First-principles data

With TM, we obtain for Sc-site Ca in trigonal Sc2C (discandium carbide) (#164) (1 in every 18 substituted) a substitution energy E_sub of 1.36 eV. With SOGGA, we obtain for C-site F in AlTi2C MAX phase (1 in every 8 substituted) (remark: doubtful: it includes the strain energy of another functional's geometry) a substitution energy E_sub of -1.14 eV. Calculations on P substituting for Te (site 1 of 5) in Cd5ZnSeTe5 (Cm) (1 in 15) with GAM (remark: doubtful: it includes the strain energy of another functional's geometry) yield a substitution energy E_sub of 1.60 eV. With r2SCAN, we obtain for Nb-site Ta (next to 8 Mo and 6 Nb) in trigonal Mo5Nb4 (#164) (1 in every 16 substituted) a substitution energy E_sub of -0.17 eV. With PET-OMat-S (machine-learned potential), we obtain for Si-site Sb in hexagonal Co3Ta2Si (#194) (1 in every 6 substituted) a substitution energy E_sub of 2.11 eV. With HSE06, we obtain for Sb-site Pb in rhombohedral SnSb3 (#166) (1 in every 24 substituted) a substitution energy E_sub of 0.40 eV. Calculations on Pt substituting for Ni in HfNiSi2 (P4/nmm) (1 in 8) with r²SCAN+rVV10 yield a substitution energy E_sub of -0.03 eV. With MACE-MPA-0 (machine-learned potential), we obtain for Se-site I (site 1 of 2) in hexagonal ScSe (scandium monoselenide) (#194) (1 in every 16 substituted) a substitution energy E_sub of 2.42 eV. With PBEsol, we obtain for Ga-site In in tetragonal GaCu2Mn (#123) (1 in every 8 substituted) a substitution energy E_sub of 0.92 eV. With HSE06, we obtain for O-site S (site 5 of 6) in triclinic Bi2Ti4O11 (bismuth tetratitanate) (#2) (1 in every 22 substituted) a substitution energy E_sub of 4.05 eV. With PBEsol, we obtain for In substituting for Si in La3CuAl3Si2 (P31m) (1 in 6) a substitution energy E_sub of 0.81 eV. With MACE-MPA-0 (machine-learned potential), we obtain for K-site Hf in hexagonal Ag2K (#194) (1 in every 12 substituted) a substitution energy E_sub of 2.00 eV.